Calculated properties

Li₉BiSb₂ (Immm, orthorhombic), (001) surface, 6.9 Å thick / evGW0@r2SCAN / calculated band gap 1.65 eV
Ca2LaSbO6 (P21/c), (001) surface, 4.1 Å film / r2SCAN+D4 / calculated band gap 2.21 eV
IrSiTe (P2₁/c, monoclinic), (100) surface, 17.3 Å thick / HSEsol / calculated band gap 0.88 eV
Zr3TiO8 (Cm) / DFT-r2SCAN / calculated band gap 3.91 eV